When the reaction CH2CH(CH2)O* + O* → CH2CH(CH)O* + OH* on Mo(321) is calculated with harmonic transition-state theory on r2SCAN+rVV10//rev-vdW-DF2 (remark: the same calculation in rev-vdW-DF2 missed its lab check on barriers), the log10 k_fwd (s⁻¹ per site, unit coverages) at 200 °C is -6.2, the log10 k_fwd (s⁻¹ per site, unit coverages) at 300 °C is -2.9, the log10 k_fwd (s⁻¹ per site, unit coverages) at 400 °C is -0.5 and the log10(k_rev/s⁻¹) at 300 °C, per site at unit coverages is 2.5. When the conversion of adsorbed CH3C(O)O and adsorbed oxygen into adsorbed CH2C(O)O and adsorbed OH on Ru(10-15) is calculated with harmonic transition-state theory on optB88-vdW//rev-vdW-DF2 (remark: the same calculation in rev-vdW-DF2 missed its lab check on barriers; the barrier may be too low, as DFT didn't follow the whole path), the log10 k_fwd (s⁻¹ per site, unit coverages) at 200 °C is -6.6, the log10 k_fwd (s⁻¹ per site, unit coverages) at 300 °C is -3.5, the log10 k_fwd (s⁻¹ per site, unit coverages) at 400 °C is -1.2 and the log10(k_rev/s⁻¹) at 300 °C, per site at unit coverages is 2.9. We ran harmonic transition-state theory on optB88-vdW//rev-vdW-DF2 on loss of one H atom from adsorbed SiH2F2 to the surface, forming SiHF2* and H*, on Si-terminated MoSi2(112) in the tetragonal phase (remark: the same calculation in rev-vdW-DF2 missed its lab check on barriers; the barrier may be too low, as DFT didn't follow the whole path) and found that its lg(k_fwd/s⁻¹) at 200 °C is 6.4, its lg(k_fwd/s⁻¹) at 300 °C is 7.2, its lg(k_fwd/s⁻¹) at 400 °C is 7.8, its log10(k_rev/s⁻¹) at 300 °C, per site at unit coverages is -0.8 and its log10 of the reaction probability per gas-surface collision at 300 °C is -5.5. We ran harmonic transition-state theory on rev-vdW-DF2 on SiCl2* dissociation to SiCl* + Cl* on Si/Rh(111) with 15.9 Si atoms/nm² (simulation cell of 1.01 nm² in the surface plane) (remark: this method missed its lab check on clean surfaces' barriers) and found that its lg(k_fwd/s⁻¹) at 200 °C is 8.2, its lg(k_fwd/s⁻¹) at 300 °C is 8.9, its lg(k_fwd/s⁻¹) at 400 °C is 9.4, its log10(k_rev/s⁻¹) at 300 °C, per site at unit coverages is 10.9 and its log10 of the reaction probability per gas-surface collision at 300 °C is 0.0.